First-principles data

Formula, Space group, Method, Calculated band gap [eV]
orthorhombic ordered Hf0.25Ti0.75NCl, Cmm2, PBE+D3(BJ), 0.81